Calculated properties

When InGaZnO4:La (R3m, 11.1% substitution on the Zn site, [La] = 1.4×10²¹ cm⁻³) (layered crystal, Ga and Zn never sharing a layer, neutral dopant supercell, cell not relaxed after doping (undoped r2SCAN lattice), m site) is calculated with DFT (r2SCAN) (remark: not checked against measurements; the cell's shape limits the site symmetry), the mean nearest-neighbour distance of lanthanum is 2.246 Å, the shortest La nearest-neighbor distance is 2.201 Å, the length of the longest bond between lanthanum and its nearest neighbours is 2.265 Å, the distance of La from the ideal lattice position is 0.12 Å and the average distance from the original host atom to its nearest neighbors before substitution is 1.987 Å.
When C interface diffusion at the Cu(111) ∥ TaN(0001) CSL interface (WC-type TaN, Ta termination) (4:3 surface unit cells, twist angle 30°, in-plane strain in TaN of -0.6% and -0.6%) is calculated with DFT (r2SCAN) (remark: this method missed its lab check; an idealized interface; some host atoms leave their sites in the lowest form), the E_segr vs the solute in its ground-state site in bulk Cu (<0 = bound) is -2.02 eV.
When gaseous ZrCl3(hmds)⁻ (doublet, anion of: (bis(trimethylsilyl)amido)trichlorozirconium) is calculated with ωB97X-D3(BJ), the net atomic charge of zirconium in the Hirshfeld scheme is 0.42 e, the per-atom Cl Hirshfeld charge is -0.33 e, the ligand charge (Hirshfeld), bis(trimethylsilyl)amide is -0.46 e, the integrated spin density on the Zr atom (Hirshfeld partitioning) is 0.79, the Hirshfeld Nα − Nβ for each Cl atom is 0.03 and the Hirshfeld spin population on the bis(trimethylsilyl)amido ligand is 0.10.
When the exchange reaction Pt(CH3)2(CO)2(g) + AlH3(g) → PtH(CH3)(CO)2(g) + AlH2(CH3)(g) is calculated with PBE0-D3(BJ)//ωB97X-D3(BJ) (remark: not checked against measurements; a lower saddle may exist), the activation enthalpy ΔH‡ at 298 K for the singlet pathway from isolated reactants is -39.0 kJ mol⁻¹.
We ran rev-vdW-DF2 on Si_S in free-standing monolayer GaS (remark: such values missed their lab check) and found that its (2+/+) charge transition level above the VBM is -0.76 eV, its (2+/+) charge transition level below the CBM is 3.19 eV, its (+2/+1) transition level referenced to vacuum is -7.20 eV, its (+/0) charge transition level above the VBM is -0.08 eV, its (+/0) charge transition level below the CBM is 2.51 eV and its (+1/0) transition level referenced to vacuum is -6.52 eV.
We ran DFT (r2SCAN) on TiSi2 [Fddd, orthorhombic] (C54, cell axes b < a < c, all-round equal tensile stress) (remark: not checked against measurements; in r2SCAN an instability sets in before the peak) and found that its ideal strength normalized by the triaxial modulus 3B is 0.048.
When InGaZnO4:Br (R3m, 6.25% substitution on the O site, [Br] = 3.1×10²¹ cm⁻³) (separate Ga and Zn layers, neutral dopants (periodic supercell), site neighbored by 1 Ga and 3 Zn, pristine r2SCAN lattice, site symmetry 3m, spin-orbit coupling excluded) is calculated with HSE06 on r2SCAN geometries (remark: this method missed its lab check; the structure may be peculiar to so small a cell; the mass is rough, as the band is strongly mixed), the optical (conductivity) effective mass of electrons is 0.643 m_0 and the ωp (unscreened) is 2.56 eV.
We ran optB88-vdW//rev-vdW-DF2 on Al(CH3)2Cl adsorbed on (111)-oriented, Al/Sc-terminated Al3Sc after prior adsorption of 8.6 Cl atoms per nm² (slab cell with a surface area of 1.16 nm²) (remark: the same calculation in rev-vdW-DF2 missed its lab check on clean surfaces; an adsorbed state may be short-lived; it binds differently on the clean surface) and found that its E_ads − E_ads(clean surface), positive if weaker is 0.96 eV.
When the etch step (*Si)Si(OH)3 + H2O2(g) → *Si(OH) + Si(OH)4(g) (H2O2 breaking the last Si-Si back bond; once the site has reacted with 2 H2O) on H-terminated Si(110) (one H per surface Si atom) (A_cell = 1.25 nm²) is calculated with HSE06-D3(BJ)//r2SCAN+rVV10 with a ωB97M-V cluster correction (remark: not checked against measurements), the energy change on adsorption of the intact reactant (negative if bound) is -0.50 eV.
When the band of the Hf-O stretch of O bonded to Hf and Mg (mixed with the Mg-O stretch of O bonded to Hf and Mg; one mode per cell) at the reacting site after the step Mg-O-H* + HfCl4 → Mg-O-HfCl3* + HCl (earlier: MgCp2 binds at O-H and loses Cp as CpH, then H2O replaces the grafted group's Cp with OH, releasing CpH) on hydroxylated α-cristobalite SiO2(101) (single silanols, 4.9 OH/nm²) (1.6 nm² per periodic cell) is calculated with rev-vdW-DF2 (remark: such values missed their lab check in r2SCAN+rVV10; the product may have lower forms), the harmonic vibrational frequency is 902 cm^-1.
We ran hybrid DFT (HSE06) on V_O near the a-Y2O3/a-SiO2 interface (d = 1.3 Å from interface 1 into a-SiO2, first shell 2 Si / 1 Y) (remark: one site in one model; a metastable level; includes a wider rearrangement of the stack; not converged with the cell's size; this method missed its lab check; includes rebonding) and found that its vertical charge transition level above the VBM of amorphous Y2O3 (charge +1 → 0) is 4.53 eV, its Franck-Condon relaxation energy in charge state 0 after the vertical transition from +1 is 2.74 eV and its 1D configuration coordinate offset ΔQ, charge states +1/0 is 18.3 amu^½ Å.
When Ni at the (20-21)[1-210] symmetric tilt grain boundary in hcp Ru (one solute atom per 0.72 nm²) is calculated with RPBE (remark: only its sign in r2SCAN was checked against measurements), the ΔW_sep per solute atom (Rice-Wang), solute at the most stable site of either fracture surface, negative for embrittlement is -0.36 eV.
When an ordered monolayer of the thiol C6H6S (R-SH → RS* + H*, R = phenyl, H* on a surface anion) on bare β-Ga2O3(010) (2.91 × 10¹⁴ molecules/cm², 2 per cell) is calculated with rev-vdW-DF2, the mean molecule–substrate bond count is 1.5 per molecule and the average adsorbate–substrate bond length d(S–Ga) is 2.35 Å.
When In/Y co-substituted AlN in the layered hexagonal phase, kept flat, with cation-site fractions of 12.5% and 12.5%, respectively (zero pressure, one Al36In6Y6N48 SQS) is calculated with HSE06 on r2SCAN+rVV10 geometries (remark: this method missed its lab check), the computed E_gap (counting any defect levels) is 3.11 eV.
When the aqueous equilibrium [Sn(C3H2O4)(H2O)2] + C3H2O4²⁻ ⇌ [Sn(C3H2O4)2]²⁻ + 2 H2O (ligand, in any protonation state: malonate) is calculated with ωB97M-V/SMD//B3LYP-D4 with 12 explicit outer waters plus a DLPNO-CCSD(T) correction found without them (remark: the same calculation in ωB97M-V/SMD missed its lab check; the method's mean absolute error on like measurements is 2.3 log units), the log10 K_assoc at T = 25 °C is 4.0.
When GaN, layered hexagonal, buckling suppressed by constraint, Cr dopant on 16.7% of cation sites (zero pressure, one Ga40Cr8N48 SQS) is calculated with HSE06 on r2SCAN+rVV10 geometries (remark: not checked against measurements), the valence-band-edge shift from the wurtzite phase, referenced to the anions is -0.74 eV and the E_CBM − E_CBM(wurtzite), aligned at the anions is -0.25 eV.